Computed values

## orthorhombic Cr2GeSnTiZr (space group No. 26)
r2SCAN meta-GGA results
density: 6.70 g/cm³
energy above competing phases: 173 meV/atom
cohesive energy: 4.38 eV/atom
states at Fermi level: 0.58 per eV per atom

## cubic BiSn (space group No. 225)
r²SCAN+rVV10 results
density: 8.81 g/cm³
cohesive energy: 2.94 eV/atom
states at Fermi level: 0.447 per eV per atom

## Ni3GaAs3 (space group P-1)
r²SCAN+rVV10 results
density: 7.61 g/cm³
energy above competing phases: 87 meV/atom
cohesive energy: 4.12 eV/atom
states at Fermi level: 0.44 per eV per atom

## monoclinic BrCuHO (space group No. 14)
r²SCAN+rVV10 results
density: 4.43 g/cm³
energy above competing phases: 46 meV/atom
cohesive energy: 3.42 eV/atom

## tetragonal AlCa3Sb4Sc (space group No. 115)
r2SCAN meta-GGA results
density: 3.57 g/cm³
energy above competing phases: 314 meV/atom
cohesive energy: 3.40 eV/atom
states at Fermi level: 0.49 per eV per atom

## monoclinic Br4Cl2Cs2ErIn (space group No. 14)
r²SCAN+rVV10 results
density: 4.18 g/cm³
energy above competing phases: 31 meV/atom

## Ge5C2F2 (space group P1)
r²SCAN+rVV10 results
density: 4.36 g/cm³
energy above competing phases: 89 meV/atom
cohesive energy: 4.82 eV/atom
states at Fermi level: 0.01 per eV per atom

## trigonal Al3Ba2La4O18Ti2W (space group No. 147)
HSE06 hybrid DFT results
density: 6.94 g/cm³